Calculated properties

Formula; Space group; Case; observed; Theory; Remark; Surface energy [J m-2]
As2BIn; R3m; (11-20) slab, 7.6 Å thin film; -; DFT (PBEsol); -; 0.21
β-N4Si3; -; (0001) slab, 7.3 Å thin film; N4Si3 (phase not stated): mean surface energy = 1.8 J/m² (powder, clean, not oxidised); DFT (PBEsol); doubtful: it includes the strain energy of another functional's geometry; 2.87
Y2Sc2InN5; I4/mmm; (110) surface, 4.7 Å film; -; PET-MAD-S 1.6 (machine-learned potential); -; 1.08
Pb6S5Se; P2/m; (110) slab, 3.7 Å thin film; -; MACE-MPA-0 (machine-learned potential); -; 0.37
FeMnV2; P4/mmm; (110) slab, 6.0 Å thin film; -; DFT (r2SCAN); doubtful; 2.34
HfZr4Se10; R-3m; (0001) surface, 15.0 Å film; -; PET-MAD-S 1.6 (machine-learned potential); -; 0.61
C54 TiSi2; Fddd; (100) surface, 3.6 Å film; -; DFT (PBE); doubtful: it includes the strain energy of another functional's geometry; 1.93
NiPtRu2; C2/m; (010) slab, 4.0 Å thin film; -; DFT (PBE); -; 2.43
AlMn; P4/mmm; (110) slab, 11.6 Å thin film; -; PET-OMat-S (machine-learned potential); -; 1.82
ordered Sn0.5Si0.5O2; Pmn21; (100) slab, 5.9 Å thin film; -; DFT-LDA; -; 1.31
tetragonal ZrOS; P4/nmm; (100) surface, 9.0 Å film; -; SevenNet-0+D3(BJ) (machine-learned potential); -; 1.38
ferroelectric LiNbO3; R3c; (11-20) slab, 5.1 Å thin film; -; DFT-LDA; -; 1.22